compound & symmetry & case & functional & remark & result & experiment \\
\hline
tetragonal Ag2MgGeSe4 & I-42m, tetragonal & temperature: 300 & DFT-r2SCAN & - & phonon thermal conductivity along the c axis at 300 K from r2SCAN Boltzmann transport calculations 0.56 W/(m K) & - \\
trigonal W2TeSe3 & P3m1, trigonal & - & r2SCAN+rVV10 & - & E_f -0.5 eV atom⁻¹ & - \\
HfTe & P4/nmm & - & r2SCAN+rVV10 & - & density 10.27 g/cm³; decomposition energy (negative if stable) 12 meV per atom; cohesive energy per atom 5.40 eV atom⁻¹; electronic density of states at the Fermi level N(EF) 0.56 per eV per atom & - \\
orthorhombic KNi2CoO6 & Cmcm, orthorhombic & - & r2SCAN+U & - & bulk modulus B 76 GPa & - \\
Sr2Nb2O7 & Ima2 & - & DFT-r2SCAN & - & density 5.14 g/cm³; decomposition energy (negative if stable) 35 meV per atom; cohesive energy per atom 6.47 eV atom⁻¹ & Sr2Nb2O7 (Cmc21): density = 5.206 g/cm³ (from XRD lattice parameters) \\
tetragonal Ti4FeSb2 & I4/mcm, tetragonal & - & DFT-r2SCAN & - & energy width of the hyperbolic regime 0.00 eV; chroma C* 4; lightness in CIE L*a*b* colour space 78; red–green coordinate a* 1; b* value 4; lowest plasma energy Ep over electric-field directions 0.83 eV & - \\
Rb2GaAlSn4 & I-42d & (103) surface & DFT-r2SCAN & perhaps lowered by a distortion & surface energy 0.4 J m⁻² & - \\
cubic Ge7Si & P-43m, cubic & - & r2SCANh & - & static dielectric constant 14 & - \\
Mg2SnSe4 & Pnma & - & r2SCAN+rVV10 & - & magnetic moment per atom 0.0 μB/atom & - \\
tetragonal Ni2Pd3 & I4/mmm, tetragonal & - & DFT-r2SCAN & - & density 10.86 g/cm³; decomposition energy (negative if stable) 27 meV per atom; cohesive energy per atom 4.31 eV atom⁻¹; electronic density of states at the Fermi level N(EF) 1.05 per eV per atom & - \\
monoclinic SrLaBi3Nb2O11Te & P21, monoclinic & - & r2SCANh & - & E_f -2.4 eV atom⁻¹ & - \\
HgB2Se2 & P-3m1 & - & r2SCANh & - & magnetic moment per atom 0.0 μB/atom & - \\
MgAlPS & R3m & - & a fit to the RPA's screening (on r2SCAN's bands) & - & inverse screening length 1.19 Å⁻¹ & - \\
trigonal RbNa2Sc(PO4)2 & P-3m1, trigonal & - & r2SCAN, of the electrons alone, at long wavelengths & - & n_max − n_min 0.021; real part of the refractive index 1.667 & - \\
rhombohedral Li2MgSe2 & R3m, rhombohedral & bands: hse06, direction: fastest, kelvin: 300, field: 100, length: 50, alpha: 0.63 & ensemble Monte Carlo (on r2SCAN's valleys corrected by HSE06, with an input set by hand) & with an input chosen by hand & electron mobility parallel to the electric field (Monte Carlo) 240 cm2/V·s & - \\
trigonal In4Ga3N7 & P31, trigonal & - & DFT-r2SCAN & - & E_f -0.3 eV atom⁻¹ & - \\
tetragonal ZnMn2WN4 & I-4, tetragonal & - & DFT-HSE06 & - & theoretical energy gap 2.4 eV & - \\
orthorhombic Ti4ZnB6 & Cmmm, orthorhombic & - & DFT-r2SCAN & - & shear modulus 198 GPa; Young's modulus of elasticity 454 GPa & - \\
Ca2BN2 & R-3m & - & DFT-PBEsol & - & shear modulus 10 GPa; Young's modulus of elasticity 27 GPa & - \\
Y2BiTe4 & Imma & - & r2SCAN+rVV10 & - & density 6.17 g/cm³; decomposition energy (negative if stable) 115 meV per atom; cohesive energy per atom 4.19 eV atom⁻¹; electronic density of states at the Fermi level N(EF) 0.39 per eV per atom & - \\
tetragonal Pb3Mn2V2SiO12 & I41/acd, tetragonal & - & r2SCAN+U & - & shear modulus 41 GPa; Young's modulus of elasticity 110 GPa & - \\
hexagonal Ti4SiC2O & P63/mmc, hexagonal & - & phonons alone in r2SCAN, at 300 K & - & electron mean free path λ at 300 K (r2SCAN) 5.2 nm & - \\
CaLaO(O2)F & Cm & - & DFT-HSE06 & - & theoretical smallest direct band-gap energy Eg,dir 5.83 eV & - \\
rhombohedral ScZrB2N & R3m, rhombohedral & spin-orbit: if heavy & phonons alone in r2SCAN, at 300 K & - & phonon-limited electrical resistivity at 300 K 18.64 micro-ohm cm; electron mean free path λ at 300 K (r2SCAN, with any SOC correction) 17.2 nm & - \\
orthorhombic Cs2CdGeSe4 & Pca21, orthorhombic & - & r2SCAN+rVV10 & - & theoretical energy gap 1.9 eV & - \\
orthorhombic Sc2Te3 & Fddd, orthorhombic & (010) facet & DFT-r2SCAN & - & surface energy 0.4 J m⁻² & - \\
Rb2HfO3 & Cmce & - & r2SCAN0 & - & E_f -2.6 eV atom⁻¹ & - \\
rhombohedral Ti4RuOs3 & R-3m, rhombohedral & - & the bands' velocities (r2SCAN, with PBEsol's spin-orbit correction) & - & Drude plasma frequency calculated with r2SCAN 3.53 eV & - \\
monoclinic Cs2BrCl5 & P21/m, monoclinic & - & DFT-HSE06 & - & theoretical smallest direct band-gap energy Eg,dir 3.81 eV; theoretical Eg (with SOC) 3.71 eV & - \\
orthorhombic Ca3Y2C10 & Immm, orthorhombic & - & DFT-r2SCAN & - & polarization contrast in reflectance at 633 nm 18 points; avg. imaginary dielectric constant from band-to-band transitions (800–2500 nm) 3.7; ⟨σ_abs⟩/V over the 700–1350 nm band for a small sphere in H₂O 47.5 μm² per μm³; ⟨σ_abs⟩/V over the 400–700 nm band for a small sphere in H₂O 7.9 μm² per μm³ & - \\
cubic ZnS & Pa-3, cubic & - & DFT-HSE06 & - & static dielectric constant 11 & ZnS (phase not stated): static permittivity = 8.7 \\
2H-CuAlO2 & P63/mmc & temperature: 300, grain: 20 & Boltzmann equation in the hybrid HSE06 & - & orientationally averaged κph at T = 300 K from the BTE with HSE06 force constants 60.64 W/(m K); κL along the lowest-κ direction at 300 K (HSE06, BTE) 51.23 W/(m K); max/min LTC anisotropy at 300 K (DFT-HSE06 + BTE) 1.55; mean frequency-normalised phonon linewidth at 300 K from HSE06 Boltzmann transport 0.81 %; κC/(κP + κC) at 300 K (phonon BTE, HSE06) 0.40 %; isotropically averaged κph for 20 nm grains at 300 K at the HSE06 level 16.1 W/(m K) & CuAlO2 (delafossite, R-3m): thermal conductivity = 3.5 W/(m K) (298 K) \\